First-principles data

MoPd₉V₂ (P4/mmm) | r2SCAN | V 3d projected DOS at the Fermi level (states/eV per V atom): 1.45 | Mo 4d projected DOS at the Fermi level (states/eV per Mo atom): 1.45 | Pd 4d projected DOS at the Fermi level (states/eV per Pd atom): 0.30
CoMn₂Rh₉ (P4/mmm) | r2SCAN | Mn 3d projected DOS at the Fermi level (states/eV per Mn atom): 0.50 | Co 3d projected DOS at the Fermi level (states/eV per Co atom): 0.87 | Rh 4d projected DOS at the Fermi level (states/eV per Rh atom): 0.98
Cu₂IrZn (I4̄m2) | r2SCAN | Ir 5d projected DOS at the Fermi level (states/eV per Ir atom): 0.93 | Cu 3d projected DOS at the Fermi level (states/eV per Cu atom): 0.19 | Zn 3d projected DOS at the Fermi level (states/eV per Zn atom): 0.018
KPb₂Pt₂ (C2/m) | r2SCAN | Pt 5d projected DOS at the Fermi level (states/eV per Pt atom): 0.38 | Pb 6s projected DOS at the Fermi level (states/eV per Pb atom): 0.073 | Pb 6p projected DOS at the Fermi level (states/eV per Pb atom): 0.66
HfZr2Pt (P4/mmm) | r2SCAN | Hf 5d projected DOS at the Fermi level (states/eV per Hf atom): 0.68 | Zr 4d projected DOS at the Fermi level (states/eV per Zr atom): 1.03 | Pt 5d projected DOS at the Fermi level (states/eV per Pt atom): 0.21
Al₃Cu₂Mn₂ (Cmmm) | r2SCAN | Mn 3d projected DOS at the Fermi level (states/eV per Mn atom): 0.59 | Cu 3d projected DOS at the Fermi level (states/eV per Cu atom): 0.074 | Al 3p projected DOS at the Fermi level (states/eV per Al atom): 0.22
AuCu₅Sc₆ (Cmmm) | r2SCAN | Sc 3d projected DOS at the Fermi level (states/eV per Sc atom): 0.76 | Cu 3d projected DOS at the Fermi level (states/eV per Cu atom): 0.11 | Au 5d projected DOS at the Fermi level (states/eV per Au atom): 0.070
Ag₆AuGa (P4/mmm) | r2SCAN | Ag 4d projected DOS at the Fermi level (states/eV per Ag atom): 0.046 | Au 5d projected DOS at the Fermi level (states/eV per Au atom): 0.062 | Ga 4s projected DOS at the Fermi level (states/eV per Ga atom): 0.11 | Ga 4p projected DOS at the Fermi level (states/eV per Ga atom): 0.53
I₃RuY₃ (P2₁/m) | r2SCAN+rVV10 | Y 4d projected DOS at the Fermi level (states/eV per Y atom): 0.43 | Ru 4d projected DOS at the Fermi level (states/eV per Ru atom): 0.11 | I 5p projected DOS at the Fermi level (states/eV per I atom): 0.033
Ba5GeSi2 (I4/mcm) | r2SCAN | Ba 5d projected DOS at the Fermi level (states/eV per Ba atom): 0.32 | Ge 4s projected DOS at the Fermi level (states/eV per Ge atom): 0.006 | Ge 4p projected DOS at the Fermi level (states/eV per Ge atom): 0.10 | Si 3p projected DOS at the Fermi level (states/eV per Si atom): 0.26
Ce₃Ge₂Rh₂ (Pbcm) | r2SCAN | Ce 5d projected DOS at the Fermi level (states/eV per Ce atom): 0.46 | Ce 4f projected DOS at the Fermi level (states/eV per Ce atom): 1.58 | Rh 4d projected DOS at the Fermi level (states/eV per Rh atom): 0.27 | Ge 4s projected DOS at the Fermi level (states/eV per Ge atom): 0.011 | Ge 4p projected DOS at the Fermi level (states/eV per Ge atom): 0.25
IrSn₃Sr₃ (C2/m) | r2SCAN | Sr 4d projected DOS at the Fermi level (states/eV per Sr atom): 0.40 | Ir 5d projected DOS at the Fermi level (states/eV per Ir atom): 0.70 | Sn 5s projected DOS at the Fermi level (states/eV per Sn atom): 0.028 | Sn 5p projected DOS at the Fermi level (states/eV per Sn atom): 0.45
GeMn₂ (P6̄2m) | r2SCAN | Mn 3d projected DOS at the Fermi level (states/eV per Mn atom): 0.53 | Ge 4s projected DOS at the Fermi level (states/eV per Ge atom): 0.023 | Ge 4p projected DOS at the Fermi level (states/eV per Ge atom): 0.12
GaZn₃ (Pm3̄m) | r2SCAN | Zn 3d projected DOS at the Fermi level (states/eV per Zn atom): 0.011 | Ga 4s projected DOS at the Fermi level (states/eV per Ga atom): 0.066 | Ga 4p projected DOS at the Fermi level (states/eV per Ga atom): 0.39
Li2Mg3Au2Cd (P-4m2) | r2SCAN | Au 5d projected DOS at the Fermi level (states/eV per Au atom): 0.041 | Cd 4d projected DOS at the Fermi level (states/eV per Cd atom): 0.005
OSc (P6₃/mmc) | r2SCAN | Sc 3d projected DOS at the Fermi level (states/eV per Sc atom): 0.51 | O 2p projected DOS at the Fermi level (states/eV per O atom): 0.045